Computed values

At the DFT-PBEsol level, NaScAsH [No. 186] (on the lattice of NaAlAsH) shows a calculated minimum vertical band gap of 1.605 eV.

According to HSE06+D3, Zr2Sn2S5Se3 [No. 156] (at 4 GPa) has a calculated minimum vertical band gap of 1.874 eV.

At the r²SCAN+D3(BJ) level, NOClF4 [No. 108] (at 0.5 GPa) shows a calculated minimum vertical band gap of 2.322 eV.

According to DD-r²SCANH, PbCdF4 [No. 12] (on the lattice of PbCuF4) has a calculated minimum vertical band gap of 6.888 eV.